Calculated properties

CaAu2 (I4/mmm); PBEsol with the coupling to phonons; electronic specific heat coefficient γ: 3.41 mJ/(mol K²)
Ni₅PdGaTe₂ (I4mm, no. 107); PBEsol with the coupling to phonons; electronic specific heat coefficient γ: 12.06 mJ/(mol K²)